* dissociation of Al(acac)Cl₂* into Al(acac)Cl* and Cl* on Al/Co-terminated CoAl(110), acac: acetylacetonate: harmonic transition-state theory on optB88-vdW//rev-vdW-DF2 (remark: the same calculation in rev-vdW-DF2 missed its lab check on barriers; the program warned about an electronic state; the saddle has no imaginary mode on a rigid slab) log10 of the backward rate constant in s⁻¹ (300 °C, per site at unit coverages) 8.3
* the reaction CH3CHNCH3* → CH3CNCH3* + H* on Cu(111): harmonic transition-state theory on RPBE//rev-vdW-DF2 log10 of the backward rate constant in s⁻¹ (300 °C, per site at unit coverages) 7.8, log10 of the reaction probability per collision from the gas (300 °C) -14.6
* OOH(ads) → OH(ads) + O(ads) on the Ir(111) surface: harmonic transition-state theory on optB88-vdW//rev-vdW-DF2 (remark: the same calculation in rev-vdW-DF2 missed its lab check on barriers; no saddle was found on the path) log10 of the backward rate constant in s⁻¹ (300 °C, per site at unit coverages) -7.8
* reaction MoH2Cp2* + O* → MoH2(Cp)* + cyclo[CH(O)CHCHCHCH]* on Mo(110): harmonic transition-state theory on optB88-vdW//rev-vdW-DF2 (remark: the same calculation in rev-vdW-DF2 missed its lab check on barriers) log10 of the backward rate constant in s⁻¹ (300 °C, per site at unit coverages) 2.4